Calculated properties

- monoclinic YScTa₂O₈ (P2, no. 3): r²SCAN unit-cell parameter a 4.967 Å, length of lattice vector b 5.676 Å, unit cell dimension c 5.190 Å, lattice angle β of the conventional cell 93.26 degrees
- In2AsBi (P4mm), sheet, 1 layer: rev-vdW-DF2 density of states within about 0.2 eV of the Fermi energy 0.310 states/eV per atom
- wurtzite BN, C substituting for N, site fraction 1/18: MACE-MPA-0 (machine-learned potential) energy of substitution 2.92 eV
- MgIrAl2 (Fm-3m), Ag substituting for Mg, 1 in 8: GGA-PBE unit-cell parameter a 6.216 Å, avg. dopant–NN distance (8 neighbors) 2.663 Å, volume change per atom 0.124 %
- orthorhombic SrZnOS (Cmcm, no. 63): r2SCAN+D3(BJ) volume 17.3 A^3/atom
- sapphire (Al₂O₃), N substituting for O, site fraction 1/24: r²SCAN total magnetic moment per cell 1 μB, largest on-site spin moment 0.593 μB
- monoclinic SnGe₂Te₃ (Cm, no. 8), Bi substituting for Sn, site fraction 1/4: r²SCAN energy of substitution 0.82 eV
- triclinic ordered Hf₀.₇₅Ti₀.₂₅N (P1̄, no. 2), vanadium substituting for Hf (site 2 of 2), +1.5% (010) biaxial strain ({110} of the parent cubic lattice), 1 out of 12 replaced: revPBE density of states within about 0.4 eV of the Fermi energy 0.389 states/eV per atom, spin polarisation near the Fermi level 0.80 %, largest on-site spin moment 1.618 μB
- Al3Ga3As4Sb2 (Cm), (010) surface, 18.8 Å film: r²SCAN surface energy 0.79 J/m²
- BaSr2Ti3O9 (P-3m1), Ni substituting for Ti (site 1 of 2), 16.7% Ni: r²SCAN computed largest spacing between adjacent energy levels near the Fermi level 1.303 eV, computed energy gap between occupied and unoccupied states 1.030 eV
- rhombohedral NaBiTe₂ (R3m, no. 160), Mg substituting for Na, 25% Mg substitution: GGA-PBEsol computed largest spacing between adjacent energy levels near the Fermi level 0.349 eV, computed energy gap between occupied and unoccupied states 0.000 eV
- rhombohedral ordered GeTe₀.₂₅Se₀.₇₅ (R3m, no. 160), neutral Ge monovacancy (3-fold site), supercell of 32 atoms: GGA-PBEsol mean radial shift ⟨Δr⟩ of the defect's first neighbours (negative if inward) 0.104 Å, max. displacement of host atoms 0.156 Å
- monoclinic RbAgHfTe₃ (P2₁/m, no. 11): GGA-PBEsol formation energy from the elements -0.75 eV per atom
- alpha-NaH₂N, neutral native Na interstitial, 32-site supercell, all Δμ = 0 relative to the elemental phases: rSCAN (remark: doubtful: it includes the strain energy of another functional's geometry) defect formation energy 0.95 eV
- ordered In₀.₅Ga₀.₅Te₀.₅Se₀.₂₅S₀.₂₅, two-dimensional crystal: PBE+D3(BJ) (remark: doubtful: it includes the strain energy of another functional's geometry) formation energy from the elements -0.34 eV per atom
- beta-Si₃N₄ (P6₃/m, no. 176), Al substituting for Si, site fraction 1/12: mBJ computed largest spacing between adjacent energy levels near the Fermi level 5.108 eV, computed energy gap between occupied and unoccupied states 0.000 eV; vs measured: undoped Si3N4 (amorphous): band gap 5.0 eV (stoichiometric)
- trigonal Cd₃Zn₃S₄Se₂ (P3m1, no. 156), neutral Se monovacancy (next to 3 Cd and 1 Zn), supercell of 36 atoms: LDA computed largest spacing between adjacent energy levels near the Fermi level 1.128 eV, computed energy gap between occupied and unoccupied states 1.128 eV
- monoclinic RhCuAl₂ (C2/m, no. 12), (010) surface plane, 8.6-Å-thick slab: GGA-PBEsol workfunction 4.32 eV
- orthorhombic ordered WS₀.₅Se₁.₅ (Pmn2₁, no. 31): optB88-vdW computed largest spacing between adjacent energy levels near the Fermi level 0.863 eV, computed energy gap between occupied and unoccupied states 0.863 eV
- rhombohedral ordered Sc₀.₅In₀.₂₅Al₀.₂₅N (R3̄m, no. 166), neutral Sc-on-In antisite defect, supercell of 32 atoms: LDA computed largest spacing between adjacent energy levels near the Fermi level 1.080 eV, computed energy gap between occupied and unoccupied states 1.080 eV
- ordered BiSbSe₀.₅S₀.₅Te₂, Sn substituting for Sb (site 2 of 2) in a sheet, site fraction 1/4: GGA-PBEsol (remark: doubtful) workfunction 5.62 eV
- δ-TiH₂ (Fm3̄m, no. 225), (111) surface plane, 10.2-Å-thick slab: MACE-MPA-0 (machine-learned potential) surface energy 1.42 J/m²
- monoclinic Lu₃In₂N₅ (C2/m, no. 12), neutral N monovacancy (site 1 of 3), supercell of 30 atoms: LDA computed energy gap between occupied and unoccupied states 0.000 eV
- ordered Ti₀.₅Zr₀.₅, slab cut parallel to the (100) plane, ~8 Å slab cut parallel to {11-20} of the hexagonal parent structure, with Ga occupying the outermost Ti sites: GGA-PBEsol average nearest-neighbor distance 2.843 Å, separation of the outermost nuclei along the surface normal 5.983 Å, nearest-neighbour distance from a substitution site to the rest of the slab 2.764 Å
- HfTiO4 (P21/c), (010) surface, 9.5 Å film: LDA ionisation energy 7.89 eV
- tetragonal ordered Sn₀.₅Si₀.₅O₂ (P4̄2₁m, no. 113), neutral Si monovacancy, supercell of 24 atoms: r²SCAN total magnetic moment per cell 4 μB, largest on-site spin moment 0.598 μB
- triclinic PtAuSn₆Ge₂ (P1, no. 1): GGA-PBEsol volume 22.6 A^3/atom
- tetragonal PtNiAl₂ (I4/mmm, no. 139): GGA-PBEsol (remark: without LO-TO splitting) highest Γ-point phonon frequency 352 cm-1
- YInN2 (P4/nmm): HSE06@PBE computed E_gap 1.70 eV
- tetragonal Mg₂Ag (I4/mmm, no. 139), (001) surface plane, 15.1-Å-thick slab: r2SCAN+D3(BJ) (remark: doubtful: the k-mesh, or the interpolation on it, may be too coarse) workfunction 3.34 eV
- monoclinic Sn₃S₂Se₄ (Cm, no. 8), two-dimensional crystal, 2-layer slab: LDA computed E_gap 0.57 eV
- orthorhombic Ag₃Cu₃In₂ (Pmm2, no. 25): PBE+D3 (remark: doubtful: it includes the strain energy of another functional's geometry) formation energy from the elements -0.06 eV per atom